DFT results

formula & symmetry & system & functional & remark & result \\
\hline
gaseous Rh(PF3)⁺ & - & triplet, cation of: (trifluorophosphine)rhodium & ωB97X-D3(BJ) & - & ZPE 0.294 eV; lowest harmonic frequency 156 cm⁻¹; highest vibrational frequency in the harmonic approximation 1003 cm⁻¹ \\
InGaZnO4 & P2/m & Li on Zn's site next to N on O's site, with its cations ordered, in its lowest form at each charge & r2SCAN meta-GGA & the supercell may bias an open shell's anisotropy; not checked against measurements & change in formation energy per unit tensile biaxial strain in the (001) plane for charge state -1 with the Fermi level at the valence band maximum -42 meV/%; first derivative of the defect formation energy with respect to tensile strain, [100] uniaxial stress, q = -1, Fermi level pinned at the top of the valence band -4 meV/% \\
polar orthorhombic ZrO$_{2}$ (space group 29) with cation-site Zn at 3.12% and compensating O vacancies on 1.56% of the O sublattice & - & (111) film at +2% biaxial strain, one quasi-random Zr31ZnO63 cell, single domain, axis 1 the long one and 3 along the polarization as counted from fluorite & GGA-PBEsol & not checked against measurements & substrate-clamped piezoelectric constant d$_{33}$,f in the out-of-plane direction 1.16 pm/V \\
bare monoclinic WO3(001) & - & ordered monolayer of the phosphonic acid C2H7O3P (R-PO(OH)2 → RPO3H* + H*, R = ethyl, H* on a surface anion), 3.69 molecules per nm², 2 per cell & rev-vdW-DF2 & protons moved, so the layer isn't quite the equation's product & average number of molecule–surface bonds 1 per molecule; average O–W bond length (molecule–surface) 2.19 Å \\
chlorine at the coincidence-lattice interface of iridium (111) with the nitrogen-terminated (111) face of TiN & - & one solute atom per 1.02 nm², matched at 16:13 surface cells, rotated by 13.9°, TiN strained by 0.8% and 0.8% & RPBE & the same calculation in r2SCAN missed its lab check; an idealized interface, with no sites tried inside the TiN & solute-induced change in the work of separation per solute atom in the Rice-Wang model, solute on the Ir side after fracture (negative = embrittling) -2.46 eV \\
amorphous In2O3 & - & In atom (bonded to 5 O and 1 H; to 6 O without the defect; 2.34 Å from the defect) at an O vacancy holding two H (charge +2; as one H on metal and a hydroxyl; the missing O was bonded to 4 In; nearest metals In at 1.9 Å, In at 2.2 Å, In at 2.3 Å, In at 2.5 Å and In at 3.7 Å) & r2SCAN meta-GGA & such values missed their lab check, which had only other elements; a learned potential made the glass & nuclear quadrupole interaction constant C_Q(¹¹⁵In) 280 MHz; electric field gradient asymmetry parameter 0.29 \\
surface decomposition of CH$_{3}$CHNCH$_{3}$* to CH$_{3}$CNCH$_{3}$* + H* on the Al termination of RuAl(100) & - & - & harmonic transition-state theory on r²SCAN+rVV10//rev-vdW-DF2 & the same calculation in rev-vdW-DF2 missed its lab check on barriers & 200 °C forward rate constant, log10(k/s⁻¹) 9.5; 300 °C forward rate constant, log10(k/s⁻¹) 10.2; 400 °C forward rate constant, log10(k/s⁻¹) 10.7; lg(k$_{rev}$/s⁻¹) at 300 °C, site-normalised, unit coverages 8.7; log10 of the fraction of gas-phase collisions with the surface that lead to reaction at 300 °C 0.0 \\
the second transition state in the aqueous cleavage of the Si-O bond of SiF3-OSi(OH)3 (a cluster model of SiO2) by water (helped by H2SO4) & - & 3 further explicit waters, etchant at 1 mol/L, its parts already together, associative path; at this point: 2 H transfers & B3LYP-D4/C-PCM & - & distance between the central Si and the leaving O 1.632 Å; imaginary-mode frequency ν$_{i}$ (magnitude) 88 cm⁻¹ \\
Pt$_{2}$Al$_{3}$ & P$\bar{3}$m1, trigonal & r2SCAN structure & PBEsol + Boltzmann transport with a constant mean free path & the same calculation in r2SCAN missed its lab check & weak-field ordinary Hall coefficient at 295 K with the magnetic field along the a axis 4.17 ×10⁻¹⁰ m³/C; ordinary weak-field Hall coefficient at 295 K with the field along the c axis (negative for electron-like carriers) 4.76 ×10⁻¹⁰ m³/C; direction-averaged initial slope dρ_H/dB of the ordinary Hall resistivity at 295 K (negative if electron-like) 4.36 ×10⁻¹⁰ m³/C \\
Ga-Zn-O in the amorphous phase (Ga:Zn at. ratio 1:1) & - & O atom (bonded to 2 Ga and 1 Zn; 3.77 Å from the defect) at an O vacancy (charge +2; the missing O was bonded to 1 Ga and 3 Zn; nearest metals Ga at 2.1 Å, Zn at 2.2 Å, Zn at 2.2 Å, Zn at 2.2 Å and Ga at 3.0 Å) & r2SCAN meta-GGA & such values missed their lab check; a learned potential made the glass; includes a lasting rearrangement of the glass; the sign means little, as η is near 1 & oxygen-17 quadrupolar coupling C_Q 5.65 MHz; electric field gradient asymmetry parameter 0.92 \\
HfCoP & Pnma, orthorhombic & r2SCAN structure, axes b < a < c & r²SCAN + Boltzmann transport with a constant mean free path & this method missed its lab check; its Fermi surface is small, so slight doping could change this greatly; the bands' parts of the mean Hall coefficient nearly cancel, so unequal scattering could change even its sign & weak-field ordinary Hall coefficient at 295 K with the magnetic field along the a axis -198 ×10⁻¹⁰ m³/C; ordinary Hall coefficient for B ∥ b and ω$_{cτ}$ ≪ 1 at 295 K (R$_{H}$ < 0 for electrons) 26.8 ×10⁻¹⁰ m³/C; ordinary weak-field Hall coefficient at 295 K with the field along the c axis (negative for electron-like carriers) 130 ×10⁻¹⁰ m³/C; direction-averaged initial slope dρ_H/dB of the ordinary Hall resistivity at 295 K (negative if electron-like) -13.6 ×10⁻¹⁰ m³/C \\
bcc Na & - & - & PBEsol + Boltzmann transport with electron-phonon scattering & - & electron-phonon resistivity ρ$_{e}$-ph at T = 295 K 3.61 μΩ·cm; electron mean free path λ at 295 K, from the ρλ product and the phonon-limited resistivity 38.6 nm \\